Compound	Space group	System	Functional	Remark	Result
orthorhombic Al₆Co₄Cu₄IrPt	Fmm2	-	PBEsol	-	energy of formation -0.37 eV/atom
tetragonal Mg₂Pd₉Ta	P4/mmm	neutral Hᵢ, 24-atom cell	r²SCAN	-	density of states within about 0.4 eV of the Fermi level 0.597 states/eV per atom
rhombohedral Cd₄O₇SeZn₄	R3m	far pair	r²SCAN+D3(BJ)-ATM	doubtful: it includes the strain energy of another functional's geometry	interaction energy of the pair (negative for attraction) -0.970 eV
trigonal Br₆Li₂Pt	P3̄1m	isolated sheet, 2 layers	LDA	-	calculated band gap 1.82 eV
trigonal CoRhRu	P3m1	neutral Rh(Ru), 27-atom cell, from the pure elements	HSE06	doubtful: it includes the strain energy of another functional's geometry	defect formation energy -0.42 eV
Y2HfO5	Cmcm	(001) surface, 16.1 Å film	HSE06	-	electron affinity 1.18 eV
tetragonal CdP₄Si₂Zn	I4̄	Au(Cd), 1 in 5	r²SCAN+D4	doubtful: the moment doesn't fit the electron count, so bands are partly filled on this k-mesh	net spin moment of the cell 0.885 μB; largest spin moment on one atom 0.139 μB
tetragonal AlGaTi₁₀Zn₈	I4/mmm	-	PBEsol	-	density of states within about 0.4 eV of the Fermi level 0.952 states/eV per atom; shear modulus (Hill average) 48.14 GPa; Young's modulus (Hill average) 127.8 GPa; highest zone-centre vibration of the computed cell 332.6 cm⁻¹; energy of mixing from Ti5Zn4Al and Ti5Zn4Ga in the P4/mmm structure -0.536 meV/atom; Poisson's ratio (Hill average) 0.327